DFT results

formula	system	theory	remark	initial-state chemical shift of the Zn 1s binding energy from its mean in the defect-free film [eV]	initial-state ΔBE(Zn 1s) vs. the same atom without the defect [eV]
a-InGaZnO₄ (low density, 5.53 g/cc)	Zn atom (bonded to 4 O; 2.52 Å from the defect) at interstitial H (charge +1; as a hydroxyl; nearest metals Zn at 2.5 Å, In at 2.6 Å, In at 2.6 Å, In at 2.7 Å and Ga at 2.9 Å)	r2SCAN meta-GGA	not checked against measurements; a learned potential made the glass; without the cell's charged background, about 0.2 eV higher per unit of positive charge; with the core hole its sign may differ	0.05	0.30